Compound & Symmetry & Theory & Calculated band gap [eV] \\
\hline
tetragonal CoRh$_{2}$Au & I$\bar{4}$m2, tetragonal & HSE & 0.00 \\